Simulation summary

| formula | system | theory | remark | ΔEIS relative to a lone neutral dangling bond, H2 gas and a hole at Ev of Si [eV] |
|---|---|---|---|---|
| Si dangling bond (three O back bonds) near the SiO2/Si(001) interface (model 4) | 3.8 Å into the amorphous SiO2 from interface 1, total charge +1, reaction: Si-H + H on an anion → bare Si + H2 | r2SCAN | one path at one site in one model; the bonds that change differ from those named; the reactants have a lower arrangement; the same calculation in HSE06 missed its lab check | -0.58 |